{"compound": "oxygen on Pt(111) at +2.4% strain", "method": "r2SCAN (cutoff ev: 600, free layers: 2, k points: 12, layers: 4)", "O chemisorption energy at 1/4 ML [eV]": -1.47}